Crystal, Symmetry, Case, Method, Remark, Isotropic ⁵⁹Co hyperfine coupling a [MHz], Axial ⁵⁹Co hyperfine coupling b (A∥ = a + 2b) [MHz]
diamond-cubic Ge, Fd-3m, "interstitial Co, at the measured lattice, charge +1, spin 1, about Td symmetry, nucleus: Co with 10 Ge at 2.52 to 2.85 Å, part of the defect and with the most spin", DD-PBE0 on HSE06 geometries, "transition-metal guests' couplings missed their lab check; the orbital term is left out, and may be large", -99.7, 0.00